Calculated properties

Crystal  Symmetry  Functional  Mean interband ε″ (800–2500 nm)
tetragonal YIrB4  #139  r2SCAN  16
tetragonal Zr2RuIr3Si4  #115  r2SCAN  28
Ti3BO  Cmcm  r2SCAN  31
orthorhombic ordered Hf0.5Zr0.5Ga  #38  r2SCAN  23
tetragonal VFeNi2  #123  r2SCAN  41
Nb3Co5  Cmmm  r2SCAN  37
orthorhombic BaInGa2Ge  #44  r2SCAN  33
hexagonal Zr10In3Sb3  #189  r2SCAN  30
tetragonal BaMg2Ge  #129  r2SCAN  14
tetragonal BaSn  #141  r2SCAN  9.6
monoclinic Au6ZnGa2  #12  r2SCAN  59
tetragonal Ba2Ag3AlSn4  #115  r2SCAN  18
orthorhombic La3Ni2Cu2Si4  #71  r2SCAN  29
LaNi2AsP  P4/nmm  r2SCAN  31
Ru2Rh3Pt3  Immm  r2SCAN  108
cubic PtAlSi  #216  r2SCAN  11
tetragonal LaIr2GaSn  #129  r2SCAN  26
Mn3Rh4Sb  I4/mmm  r2SCAN  32
hexagonal Mo2Fe3Co  #194  r2SCAN  49
MgZr2Rh2  Immm  r2SCAN  30
orthorhombic Ti5Fe6Al  #71  r2SCAN  15
Sr3Ni2Cu2As4  P-3m1  r2SCAN  11
trigonal HfTiInC  #164  r2SCAN  23
hexagonal Ta6NiGa2  #189  r2SCAN  36
rhombohedral BiMnSe2  #166  r²SCAN+rVV10  22
rhombohedral Y3ScNi8  #160  r2SCAN  54
Sc2InC  R-3m  r2SCAN  23
tetragonal Ag2AuGeSe4  #82  r²SCAN+rVV10  7.7
tetragonal Pd9ZnIn2  #123  r2SCAN  31
monoclinic Sc2Pd3Au2  #12  r2SCAN  29
Ag4SbTe  P4/mmm  r2SCAN  15
rhombohedral Ba3Pt8Ag  #160  r2SCAN  24